{"formula": "O vacancy filled by one H in amorphous In-Si-Zn oxide, In:Si:Zn atomic ratio 3:1:2", "xc": "HSE06 (relaxed in HSE06)", "remark": "a learned potential made the glass; not checked against measurements; leaves out levels buried in the valence band; some of its traps are shallow in r2SCAN, and may ionise in a larger cell", "standard deviation across sites of the occupied Kohn–Sham defect state energy, in the -1 charge state [eV]": 0.29}
{"formula": "RhAl", "sg": "#221", "case": "vacancy-assisted Cr migration, on the Rh sublattice, in a pair with one Rh vacancy", "xc": "PBEsol on r²SCAN geometries", "remark": "not checked against measurements", "solute–vacancy binding enthalpy at 0 K (positive when the pair is bound) [eV]": 0.09}
{"formula": "amorphous SiO2 with 4.1 OH per nm²", "case": "band of the Si-O stretch of OH bonded to Si (mixed with the bend of OH bonded to Si; motion of the slab's own bonds; the higher in wavenumber of 2 such; one mode per cell) at the reacting site after the step O-H* + SiCl4 → O-SiCl3* + HCl, 1.5 nm² cell", "xc": "rev-vdW-DF2", "remark": "one small patch, and a learned potential made the glass; the product may have lower forms", "average length of the stretching bonds [Å]": 1.644}
{"formula": "zinc-blende InP", "case": "complex of a missing P atom and N on the P site, charge 0, spin 1/2, about C1 symmetry, nucleus: P with 4 In at 2.54 to 2.63 Å, 6.3 Å from the atom with the most spin", "xc": "DD-PBE0 on HSE06 geometries", "remark": "this charge is never the stable one; the isotropic part lacks core polarization", "isotropic component of the phosphorus-31 hyperfine tensor [MHz]": 58.0, "axial hyperfine parameter b of phosphorus-31 (with A∥ = a + 2b) [MHz]": 2.38}
{"formula": "ordered Hf0.5Zr0.5O2", "sg": "#7", "case": "complex of Ti on the Hf site and C on the O site, polar orthorhombic phase, Hf and Zr in alternate (001) planes, charge -1, spin 1/2, on the O site with 2 Hf and 1 Zr at a mean 2.11 Å, about C1 symmetry, nucleus: Zr with 6 O at 2.03 to 2.32 Å and 1 C at 2.27 Å, 2.27 Å from the atom with the most spin", "xc": "HSE06", "remark": "hardly checked against measurements for such a metal; this charge is never the stable one; the isotropic part is numerically unsure by about 3 MHz; the isotropic part lacks core polarization", "smallest-magnitude principal value of the ⁹¹Zr hyperfine tensor [MHz]": 0.67, "A(⁹¹Zr) principal value (middle in magnitude) [MHz]": 1.14, "largest-magnitude principal value of the ⁹¹Zr hyperfine tensor [MHz]": -4.63}
{"formula": "Hf-on-Si substitutional center near the interface of SiO2 with the polar basal planes of 4H-SiC", "case": "2.5 Å into the amorphous SiO2 from interface 2, the C face, (000-1), of 4H-SiC against SiO2, at a site bonded to 1 C + 3 O", "xc": "r2SCAN", "remark": "one site in one model; a metastable level in HSE06; includes a wider rearrangement of the stack; its rebonding leaves an atom further out short of a bond; the same calculation in HSE06 missed its lab check", "thermodynamic charge-state transition energy (+1/0) measured from the valence band top of 4H-SiC [eV]": 1.33, "thermodynamic charge-state transition energy (0/-1) measured from the valence band top of 4H-SiC [eV]": 0.72}
{"formula": "surface reaction CH3CHNCH3_ads → CH3CNCH3_ads + H_ads on CoSi2(110), Co/Si termination", "xc": "harmonic transition-state theory on optB88-vdW//rev-vdW-DF2", "remark": "the same calculation in rev-vdW-DF2 missed its lab check on barriers", "log10 of the forward rate coefficient in s⁻¹ at 200 °C": 10.2, "log10 of the forward rate coefficient in s⁻¹ at 300 °C": 10.7, "log10 of the forward rate coefficient in s⁻¹ at 400 °C": 11.0, "lg(k_rev/s⁻¹) at 300 °C, site-normalised, unit coverages": 8.9, "log10 of the reactive uptake coefficient per gas-surface collision at T = 300 °C": 0.0}
{"formula": "Si0.5Ge0.5(100)-(2×1), with one H on each dimer atom", "case": "Cl atom (in Cl5Si2; bonded to Si; one of 5 alike) of the adsorbed product of the step Si-H* + Si2Cl6 → Si-Si(SiCl3)Cl2* + HCl (SiCl3 = trichlorosilyl), coverage 0.82 per nm²", "xc": "HSE06 ΔSCF on r²SCAN+rVV10 geometries", "remark": "its lab check passed, but had no case like this; one random arrangement of the alloy; the product may have lower forms", "BE(Cl 2p3/2) relative to E_vac of the surface prior to adsorption (single-line experimental calibration) [eV]": 204.90}
{"formula": "surface Co(CO)4 splitting into Co(CO)3 and CO, all adsorbed, on Co/Si-terminated CoSi(100) precovered with 3.4 CO per nm²", "case": "in-plane cell area 1.17 nm²", "xc": "harmonic transition-state theory on r²SCAN+rVV10//rev-vdW-DF2", "remark": "the same calculation in rev-vdW-DF2 missed its lab check on clean surfaces' barriers; it may split as it lands; only an estimate, as no saddle converged; the slab's lower magnetic state isn't used; may be too fast, as any rise to the separated fragments isn't counted", "log10 of the forward rate coefficient in s⁻¹ at 200 °C": 11.3, "log10 of the forward rate coefficient in s⁻¹ at 300 °C": 11.7, "log10 of the forward rate coefficient in s⁻¹ at 400 °C": 12.0}
{"formula": "monoclinic HfO2", "sg": "#14", "case": "complex of Y on the Hf site and La on the Hf site, charge -1, spin 1/2, about C1 symmetry, nucleus: Hf with 7 O at 2.03 to 2.30 Å, 4.0 Å from the atom with the most spin", "xc": "PBEsol on HSE06 geometries", "remark": "this charge is never the stable one; the isotropic part lacks core polarization", "isotropic hyperfine coupling constant of ¹⁷⁷Hf [MHz]": 3.95, "dipolar ¹⁷⁷Hf hyperfine coupling constant T (A∥ = a_iso + 2T) [MHz]": 3.66}
{"formula": "transition state of the gas-phase silylation Cu(acac)2 + SiHCl3 → Cu(SiCl3)(acac) + Hacac", "case": "doublet path; Hacac: acetylacetone (enol), acac: acetylacetonate", "xc": "ωB97X-D3(BJ)", "absolute value of the imaginary frequency [cm-1]": 1354, "Cu···H separation in the additional bonding contact between the reactants [Å]": 1.83, "Mayer bond index of the additional Cu–H bond joining the two reactants": 0.20, "net Hirshfeld charge on the first reactant moiety [e]": 0.14, "net spin population on the first reactant fragment": 0.87}
{"formula": "transition state for the gas-phase protolysis reaction SiBr4 + CH3C(O)OH → SiBr3OC(CH3)(O) + HBr", "case": "S = 0 pathway", "xc": "ωB97X-D3(BJ)", "length of the Si-Br bond being cleaved [Å]": 2.82, "breaking-bond Si-Br MBO": 0.43, "length of the H-O bond being cleaved [Å]": 1.13, "breaking-bond H-O MBO": 0.56, "incipient Si–O bond distance [Å]": 1.72, "Mayer's bond order for the nascent silicon-oxygen bond": 0.93}
{"formula": "wurtzite ZnO", "sg": "P63mc", "case": "Na on Zn's site next to a vacancy of O, charge +1, C1 but nearly Cs symmetry", "xc": "PBEsol at r²SCAN's lattice", "mean separation of the defect's sodium atom from 3 neighbouring oxygen atoms [Å]": 2.186}
{"formula": "Mn-doped 3C-SiC (F-43m) with 3.12% of the C sites substituted (1.5×10²¹ cm⁻³)", "case": "periodic neutral doping, host r2SCAN lattice, single mirror plane at the site, without spin-orbit coupling", "xc": "TASK on r²SCAN geometries", "remark": "not checked against measurements; another form is close in energy, and other methods may prefer it", "shift on doping of the fourth-lowest level into which the conduction band edge splits (minority spin) [eV]": 0.447, "spectral weight of the fourth-lowest level into which the conduction band edge splits (minority spin) [%]": 36}
{"formula": "Zn-substituted rocksalt MgO (4 Zn_Mg per 16-f.u. cell)", "case": "one quasi-random cell, stress-free, space group Fmm2, pseudocubic axes a ≤ b ≤ c", "xc": "LDA", "remark": "the same calculation in PBEsol on the r2SCAN+rVV10 structure missed its lab check", "electronic contribution to the permittivity along a": 3.51, "relative permittivity at optical frequencies for E ∥ b": 3.51, "clamped-ion dielectric constant in the c direction": 3.55}
{"formula": "hexagonal La2O3", "case": "complex of a missing O atom and Hf on the La site, defect charge +3, O site with CN = 4, host d(O–La) = 2.37–2.45 Å", "xc": "r2SCAN", "remark": "such values missed their lab check, which had only other elements", "La 3d EB(defective) − EB(pristine) in the initial-state picture for an atom 3.1 Å from the defect centre [eV]": 0.27, "initial-state La 3d core-level shift (CLS) in binding energy vs. pristine bulk, mean over 2 atoms 3.2 Å from the defect centre [eV]": 0.23, "initial-state La 3d core-level shift (CLS) in binding energy vs. pristine bulk, mean over 4 atoms 4.0 Å from the defect centre [eV]": 0.49, "initial-state La 3d core-level shift (CLS) in binding energy vs. pristine bulk, mean over 3 atoms 4.7 Å from the defect centre [eV]": 0.07, "La 3d EB(defective) − EB(pristine) in the initial-state picture for an atom 4.9 Å from the defect centre [eV]": 0.48}